- Na₂NiF₄ (sodium nickel fluoride) (No. 14): r²SCAN theoretical density 3.46 g cm⁻³, energy relative to the most stable decomposition products 19 meV/atom, cohesive energy per atom 4.14 eV per atom
- RhCd₂ intermetallic (No. 123): r²SCAN theoretical density 8.76 g cm⁻³, energy relative to the most stable decomposition products -66 meV/atom, cohesive energy per atom 2.72 eV per atom, N(EF) 0.30 per eV per atom
- CuFeGe₂O₆ (No. 15): r²SCAN theoretical density 5.22 g cm⁻³, energy relative to the most stable decomposition products 102 meV/atom, cohesive energy per atom 4.82 eV per atom
- Al2B3O6N (R3m): r²SCAN theoretical density 3.22 g cm⁻³, energy relative to the most stable decomposition products 175 meV/atom, cohesive energy per atom 6.50 eV per atom
- MnPtBe₂ intermetallic (No. 225): GGA-PBE theoretical density 10.18 g cm⁻³, energy relative to the most stable decomposition products 5 meV/atom, cohesive energy per atom 4.68 eV per atom, N(EF) 0.60 per eV per atom
- Co₃RhN (cobalt rhodium nitride) (No. 221): r²SCAN theoretical density 9.16 g cm⁻³, energy relative to the most stable decomposition products 69 meV/atom, cohesive energy per atom 4.82 eV per atom, N(EF) 0.95 per eV per atom
- NaCr5Se8 (C2/m): r²SCAN theoretical density 5.20 g cm⁻³, energy relative to the most stable decomposition products 80 meV/atom, cohesive energy per atom 3.60 eV per atom, N(EF) 0.31 per eV per atom
- KCrTe (potassium chromium telluride) (No. 129): r²SCAN+rVV10 theoretical density 4.20 g cm⁻³, energy relative to the most stable decomposition products 141 meV/atom, cohesive energy per atom 3.01 eV per atom
- Sc₂AlC₂Cl (No. 160): r²SCAN+rVV10 theoretical density 3.41 g cm⁻³, energy relative to the most stable decomposition products 79 meV/atom, cohesive energy per atom 5.88 eV per atom
- CaSbF7 (P42/m): r²SCAN theoretical density 2.54 g cm⁻³, energy relative to the most stable decomposition products 53 meV/atom, cohesive energy per atom 4.22 eV per atom
- ZrNI (No. 166): r²SCAN+rVV10 theoretical density 6.10 g cm⁻³, energy relative to the most stable decomposition products 14 meV/atom, cohesive energy per atom 5.73 eV per atom; vs measured: ZrNI (FeOCl type, Pmmn): density = 5.31 g/cm³ (X-ray density, X-ray powder diffraction)
- GaOSe (P21): r²SCAN+rVV10 theoretical density 4.39 g cm⁻³, energy relative to the most stable decomposition products 121 meV/atom, cohesive energy per atom 4.13 eV per atom
- Cs₂ThUSe₆ (cesium thorium uranium selenide) (No. 225): r²SCAN+rVV10 theoretical density 5.94 g cm⁻³, energy relative to the most stable decomposition products 69 meV/atom, cohesive energy per atom 4.56 eV per atom
- BeMnAlO₄ (beryllium manganese aluminum oxide) (No. 14): r²SCAN+U theoretical density 4.15 g cm⁻³
- K2SnBr6 (Pc): GGA-PBEsol theoretical density 3.43 g cm⁻³; vs measured: K2SnBr6 (phase not stated): density = 3.783 g/cm³
- Ca2Eu3Br4F6 (I4mm): r²SCAN+rVV10 theoretical density 5.61 g cm⁻³, energy relative to the most stable decomposition products 16 meV/atom, cohesive energy per atom 5.03 eV per atom